Computed values

According to r²SCAN molecular dynamics, the recoil ejection of TiCl3 from the surface of bare TiN(100) + 16.8 Cl/nm² (kick along the outward normal to the group TiCl3 as a whole, which has 3 Ti-Cl bonds to the surface and whose Ti lies 1.69 Å below the highest atom, 0.71 nm² cell at 0 K, one trajectory after a recoil of 2.662 eV) (remark: may be off, as the trajectory didn't conserve energy well) has a maximum slab-atom displacement d$_{max}$ as the TiCl$_3$ clears the surface of 0.34 angstrom.